First-principles data

UOF4 (R3m) by r²SCAN => strongest Raman line 907 cm-1, strongest Raman line percent of area 15, strongest Raman line efficiency 56 ×10⁻⁹ per cm per sr, total Raman efficiency 370 ×10⁻⁹ per cm per sr, mean electronic permittivity 2.57
Zn2GeSiP4 (I-4), electrons by HSE06 with spin–orbit coupling => Seebeck coefficient at 300 K (doping 1e+18 per cm³) -457 μV/K, Seebeck coefficient at 300 K (doping 1e+19 per cm³) -265 μV/K, Seebeck coefficient at 300 K (doping 1e+20 per cm³) -106 μV/K, Seebeck coefficient at 300 K (doping 1e+21 per cm³) -46 μV/K